Formula & Symmetry & System & Method & Remark & Effective mass of electrons [m₀] \\
\hline
Cd5Se2Te3 & Cm & - & WC & - & 0.05 \\
ordered Cd$_{0.5}$Zn$_{0.5}$Te & P3m1 & +1.6% biaxial strain in the (0001) plane & revPBE & - & 0.08 \\
WNa$_3$N$_3$ & Cc & +1% biaxial strain in the (010) plane & GGA-PBE & - & 0.78 \\
InGa4P3As2 & R3m & - & DFT-LDA & - & 0.07 \\
AlPO4 & P63mc & - & GGA-PBE & - & 0.60 \\
Be$_2$RbBO$_3$F$_2$ & R32 & -3% uniaxial strain along [0001] & GGA-PBEsol & - & 0.54 \\
ordered WS$_{0.75}$Se$_{1.25}$ & P3m1 & +2% biaxial strain in the (0001) plane & PBE+D3(BJ) & - & 0.47 \\
Y2AlVO7 & Cm & - & SCAN & doubtful & 3.76 \\
ZrTiO4 & I-4m2 & +3% uniaxial strain along [001] & GGA-PBE & doubtful & 0.85 \\
MgCd$_6$SeTe$_6$ & Cm & - & GGA-PBE & - & 0.07 \\
Sn3S4Se2 & - & sheet & GGA-PBEsol & doubtful & 0.34 \\
LuScO$_3$ & P3m1 & - & DFT-LDA & - & 0.98 \\
CaK$_2$C$_2$O$_6$ & R$\bar{3}$m & +1.5% biaxial strain in the (0001) plane & r²SCAN & - & 1.18 \\
3R-WS2 & R3m & -2.4% biaxial strain in the (0001) plane & PBE+D3(BJ) & - & 0.45 \\
NiLa$_2$O$_4$ & Fmmm & +3% shear strain between [110] and [001] & GGA-PBE & - & 0.59 \\
SiCO$_4$ & Cc & - & RPBE & - & 0.72 \\
YOI & P4/nmm & on the lattice of BiOI & GGA-PBE & - & 1.77 \\
SnSi4Ge5 & I-4m2 & - & GGA-PBE & doubtful: the gap is so narrow that the bands may be inverted & 0.23 \\
MoSe$_2$ & - & 2D form, +2.4% uniaxial strain in its plane, at right angles to a shortest lattice vector, other dimensions held & GFN1-xTB (tight binding) & - & 0.58 \\
InGaAl2N4 & Cm & - & GGA-PBEsol & - & 0.19 \\
TiSi$_2$O$_6$ & C2 & +1% uniaxial strain along [010] & GGA-PBEsol & doubtful & 5.18 \\
Zn4GeSi3N8 & P-4 & -0.8% biaxial strain in the (110) plane & DFT-LDA & - & 0.32 \\
Tl$_2$CO$_3$ & C2/m & +1.5% biaxial strain in the (010) plane & AM05 & - & 0.52 \\
La$_2$MgO$_4$ & I4/mmm & +1.6% biaxial strain in the (001) plane, other dimensions held & r²SCAN & - & 0.58 \\